Calculated properties

* Cu3Ni2Zn3 (Pmmm, orthorhombic): r²SCAN colour CIELAB (L*) 82, colour CIELAB (a*) -3, colour CIELAB (b*) 2, colour CIELAB (C*) 3
* Ta3Au (P4/mmm): r²SCAN colour CIELAB (L*) 77, colour CIELAB (a*) 6, colour CIELAB (b*) 1, colour CIELAB (C*) 6
* CaGa (I4/mmm, tetragonal): r²SCAN colour CIELAB (L*) 82, colour CIELAB (a*) 0.00, colour CIELAB (b*) 6, colour CIELAB (C*) 6
* Hf3Se2 (I4/mmm, tetragonal): r2SCAN+rVV10 colour CIELAB (L*) 67, colour CIELAB (a*) 5, colour CIELAB (b*) 2, colour CIELAB (C*) 5
* PtRuY2 (P4/mmm, tetragonal): r²SCAN colour CIELAB (L*) 73, colour CIELAB (a*) 0.00, colour CIELAB (b*) 2, colour CIELAB (C*) 2
* SrMgRu2Ge2 (P4mm): r²SCAN colour CIELAB (L*) 72, colour CIELAB (a*) -5, colour CIELAB (b*) 4, colour CIELAB (C*) 6
* Ni4P4Zr5 (I4/m, tetragonal): r²SCAN colour CIELAB (L*) 74, colour CIELAB (a*) 2, colour CIELAB (b*) 5, colour CIELAB (C*) 6
* P3Pd5Sr (Cmcm, orthorhombic): r²SCAN colour CIELAB (L*) 77, colour CIELAB (a*) 0.00, colour CIELAB (b*) 6, colour CIELAB (C*) 6
* CrMnMoTi (F-43m, cubic): r²SCAN colour CIELAB (L*) 82, colour CIELAB (a*) -1, colour CIELAB (b*) -2, colour CIELAB (C*) 2
* Al2CuIr2PdTi2 (P-4m2, tetragonal): r²SCAN colour CIELAB (L*) 74, colour CIELAB (a*) 0.00, colour CIELAB (b*) 9, colour CIELAB (C*) 9
* Ga3NiRu2Sc3 (P-62m, hexagonal): r²SCAN colour CIELAB (L*) 78, colour CIELAB (a*) -2, colour CIELAB (b*) -1, colour CIELAB (C*) 2
* MoNb (Imma, orthorhombic): r²SCAN colour CIELAB (L*) 81, colour CIELAB (a*) 0.00, colour CIELAB (b*) 0.00, colour CIELAB (C*) 1